Computed values

Task: estimate the DFT (r2SCAN) result for Sr3Bi4 (Cmcm).
Answer: magnetization M 0.00 μ_B/atom

Q: What does DFT (r2SCAN) give for tetragonal Al<sub>3</sub>AuNi<sub>4</sub> (P4/mmm)?
A: The magnetization M is 0.00 μ_B/atom.

Q: What does DFT (r2SCAN) give for tetragonal Ni<sub>4</sub>Pt<sub>5</sub> (I4/mmm)?
A: The magnetization M is 0.53 μ_B/atom.

Task: estimate the r2SCAN+rVV10 result for tetragonal Cu<sub>3</sub>La<sub>4</sub>Sb<sub>8</sub> (I-42m).
Answer: magnetization M 0.00 μ_B/atom

Q: What does DFT (r2SCAN) give for hexagonal GeSrZn (P6<sub>3</sub>/mmc)?
A: The magnetization M is 0.00 μ_B/atom.

Task: estimate the DFT (PBEsol) result for CNb<sub>2</sub>P MAX phase.
Answer: magnetization M 0.00 μ_B/atom

Task: estimate the vdW-DF-cx result for trigonal Bi<sub>2</sub>Se<sub>5</sub>Sn<sub>2</sub> (P-3m1).
Answer: magnetization M 0.00 μ_B/atom

Task: estimate the hybrid DFT (HSE06) result for orthorhombic BiErO<sub>3</sub> (Ibca) (remark: 4f moments left out).
Answer: magnetization M 0.00 μ_B/atom